r2SCAN+rVV10 run on orthorhombic CsSrBi [Pnma] finished: shear elastic modulus = 10 GPa, elastic modulus = 26 GPa
r2SCAN+U run on monoclinic Cu₂₀Fe₂O₁₃ [C2] finished: largest local moment = 3.64 Bohr magnetons, magnetization = 0.00 T, energy by which FM order is favored over the best competing order = -222 meV per magnetic atom